Calculated properties

Calculations on tetragonal Mg₅CdZn₄Sn₂ intermetallic (I4/mmm) with r2SCAN meta-GGA yield a ΔEf of -0.02 eV atom⁻¹.
Calculations on tetragonal ScCu₄ZnAl₂ intermetallic (P4/mmm) with HSE06 hybrid DFT yield a ΔEf of -0.25 eV atom⁻¹.
Calculations on orthorhombic hafnium aluminum silicide (HfAlSi) (Fdd2) with HSE06 hybrid DFT yield a B0 of 124 GPa.
Calculations on tetragonal MoCuZn₂ intermetallic (P4/mmm) with GGA-PBEsol yield a density of states within about 0.2 eV of the Fermi energy of 0.314 states/eV per atom, an average Fermi velocity of 7.555 10⁵ m/s, a Hill shear modulus of 47.46 GPa, a polycrystalline Young's modulus (Hill) of 130.0 GPa, a C11 of 299.4 GPa and a C12 of 76.48 GPa.
Calculations on Hf2RuN3 (Immm) with SG4 yield a ΔEf of -1.16 eV atom⁻¹.
Calculations on tetragonal lanthanum yttrium vanadium oxide (LaYV₂O₈) (I-4m2) (pressurized to 9 GPa) with HSE06 hybrid DFT yield a volume per atom of 13.3 Å^3/atom.
Calculations on SnGeSi6 (Pmm2) (+3% shear strain between [010] and [001]) with SevenNet-0 (machine-learned potential) yield a ΔE vs. the undeformed cell of 2.431 meV atom⁻¹ and a shear stress σs of 1.181 GPa.
With r2SCAN+SOC, we obtain for WRhPt (Imm2) a ΔEf of -0.29 eV atom⁻¹.
With r2SCAN+D3(BJ)-ATM, we obtain for trigonal scandium gallium aluminum phosphide (Sc₂GaAl₃P₆) (P31m) an average electronic part of the relative permittivity of 8.135 and a long-wavelength refractive index n∞ averaged over polarisation directions of 2.852.
Calculations on trigonal hafnium zirconium tin selenide (HfZrSnSe₆) (P312) with rVV10 yield a C44 of 9.11 GPa and an isotropic Poisson ratio (VRH) of 0.295.
Calculations on SrPt2Zn3 (P6/mmm) with GGA-PBEsol yield a ΔEf of -0.59 eV atom⁻¹.
Calculations on rhombohedral calcium tin telluride (CaSnTe₂) (R-3m) (at the lattice parameters of SrSnTe₂) with mBEEF yield a theoretical minimum direct band gap of 1.448 eV.
With r2SCAN meta-GGA, we obtain for tetragonal TiCoPdGa intermetallic (I-4m2) (pressurized to 4 GPa) a density of states within about 0.2 eV of the Fermi energy of 0.299 states/eV per atom and an average Fermi velocity of 2.351 10⁵ m/s.
With GGA-PBEsol, we obtain for monoclinic BeZn₅S₄Te₂ (Cm) a Hill shear modulus of 30.27 GPa, a polycrystalline Young's modulus (Hill) of 78.88 GPa, an isotropic Poisson ratio (VRH) of 0.303, a longitudinal wave speed cL in a polycrystal of 4.751 km/s and a speed of sound (shear waves, polycrystal) of 2.526 km/s.
With r2SCAN meta-GGA, we obtain for trigonal tin mercury lead sulfide (Sn₃HgPb₂S₆) (P-31m) a ΔEf of -0.38 eV atom⁻¹.
With vdW-DF3-opt2, we obtain for orthorhombic Ca₆CuAu₂Bi₃ intermetallic (Immm) a ΔEf of -0.77 eV atom⁻¹.